{"compound": "TiRh2Pd2", "space_group": "Cmmm", "method": "r²SCAN", "net magnetization [Bohr magnetons per atom]": 0.0}